{"formula": "Ba2SrLa4O9", "sg": "R3", "xc": "DFT-HSE06", "energy relative to the composition-weighted average of Ba3La4O9 and Sr3La4O9 in their R3 forms [meV atom⁻¹]": -1.128}